DFT results

1. hydroxylated α-cristobalite SiO$_2$(101) (single silanols, 4.9 OH/nm²), C atom (in CH2O; bonded to 2 H and O, and to O of the surface) of reacted HCHO (turned into CH3O2 (with OH from the slab, on Si)), coverage 0.61 × 10¹⁴ cm⁻²: HSE06 ΔSCF on r²SCAN+rVV10 geometries (remark: not checked against measurements; other products may be lower) core-level C 1s binding-energy shift (relative to C bonded to 2 H and O in gaseous HCHO) -0.62 eV